DFT results

formula; space group; theory; result
Li3Te4VO12; P1; PBE; heat of formation -1.52 eV atom⁻¹
cubic Sc2CdO4; Fd-3m; PBEsol; "lowest zone-center optical phonon frequency (negative if imaginary) 123.0 cm-1; average electronic part of the relative permittivity 4.632; n_avg (long-wavelength limit, mean over directions) 2.152; optical birefringence (extraordinary minus ordinary) 0.000"